Calculated properties

With PET-MAD-S 1.6 (machine-learned potential), we obtain for substitutional Ta on the W site (Ta_W) in WIr3 [Pm-3m, #221] (1 in 8) a substitution energy of -1.78 eV. Calculations on substitutional Li on the Zn site (Li_Zn) (next to 2 Au, 6 Mg and 2 Zn) in Mg3Au2Zn4 [C2/m, #12] (1 in 16) with DFT-HSE06 (remark: doubtful: it includes the strain energy of another functional's geometry) yield a substitution energy of -0.29 eV. With DFT-r2SCAN, we obtain for substitutional Cu on the Ni site (Cu_Ni) in eta-carbide-type Ti4Ni2O (1 in 8) a substitution energy of 0.57 eV. With vdW-DF2, we obtain for Sr substituting for Ca in CaCuIn2 [Cmcm] (1 in 8) (remark: doubtful: it includes the strain energy of another functional's geometry) a substitution energy of 0.01 eV. With PBEsol+D3, we obtain for substitutional S on the O site (S_O) (site 2 of 5) in B-type Lu2O3 (1 in 18) (remark: doubtful: it includes the strain energy of another functional's geometry) a substitution energy of 4.09 eV. With r²SCAN+rVV10, we obtain for Zr substituting for W in WMoNi2 [P4/mmm] (1 in 8) a substitution energy of -0.85 eV. With SevenNet-l3i5 (machine-learned potential), we obtain for Co substituting for In in chalcopyrite AgInSe2 [I-42d] (1 in 8) a substitution energy of 1.77 eV. Calculations on substitutional Sb on the Si site (Sb_Si) in HfGeSiN4 [I2_12_12_1, #24] (1 in 4) with DFT-PBEsol yield a substitution energy of 5.85 eV. Calculations on substitutional Ru on the In site (Ru_In) in chalcopyrite CuInS2 [I-42d, #122] (1 in 8) with DFT-r2SCAN yield a substitution energy of 2.18 eV. With r²SCAN+rVV10, we obtain for substitutional Zn on the Li site (Zn_Li) in h-LiMnBO3 (1 in 6) (remark: not the ground state) a substitution energy of 4.05 eV. Calculations on substitutional Cd on the Zn site (Cd_Zn) (6-fold site) in SrZn2 [P6_3/mmc, #194] (1 in 24) with DFT-PBEsol yield a substitution energy of -0.09 eV. With DFT-HSE06, we obtain for substitutional B on the O site (B_O) (3-fold site) in CaPt2AuO6 [C2/m, #12] (1 in 18) (remark: doubtful: it includes the strain energy of another functional's geometry) a substitution energy of 0.64 eV.